Within PBEsol ΔSCF on r²SCAN+rVV10 geometries, a surface Mo atom (bonded to 10 Mo, and to N and Si of the adsorbate; 0.1 Å above the adsorbate-free surface's top heavy atom; one of 2 alike) beside intact adsorbed SiH2(NEt2)2 on Mo(110) (clean surface) (at a coverage of 0.65/nm²) (remark: its lab check passed, but had no case like this; at best metastable, as a reacted form is lower) is found to have a Mo 3d5/2 binding energy (referenced to the Fermi level, calibrated to one measured line) of 227.83 eV and a Mo 3d5/2 core-level shift with respect to the substrate line of -0.07 eV.